Computed values

r2SCAN + Boltzmann transport with electron-phonon scattering predicts that half-Heusler PtMgSb (remark: this method missed its lab check) has an electron-phonon resistivity ρe-ph at T = 295 K of 11.6 uOhm cm and an electron mean free path at 295 K, ρλ/ρph of 9.90 nm.
PBEsol + Boltzmann transport gives B19 IrW (Pmma) (remark: the same calculation in r2SCAN missed its lab check) a ρph along the a axis at 295 K of 9.92 uOhm cm, a ρb(295 K), phonon-limited of 9.90 uOhm cm, an electrical resistivity due to phonon scattering at 295 K, current along c of 10.4 uOhm cm and a direction-averaged phonon-limited resistivity at 295 K of 10.1 uOhm cm.
RPBE + Boltzmann transport predicts that hexagonal Laves phase Ru2Sc (remark: the same calculation in r2SCAN missed its lab check; the mean free path is too short for Boltzmann transport to be reliable) has a ρph along the a axis at 295 K of 82.2 uOhm cm, an electrical resistivity due to phonon scattering at 295 K, current along c of 46.4 uOhm cm and a direction-averaged phonon-limited resistivity at 295 K of 65.4 uOhm cm.
r2SCAN + Boltzmann transport with electron-phonon scattering predicts that β1-AlCu3 (Fm-3m) (remark: this method missed its lab check; the lattice has imaginary phonons at 295 K in one or more functionals; the phonons aren't converged) has an electron-phonon resistivity ρe-ph at T = 295 K of 4.29 uOhm cm and an electron mean free path at 295 K, ρλ/ρph of 16.7 nm.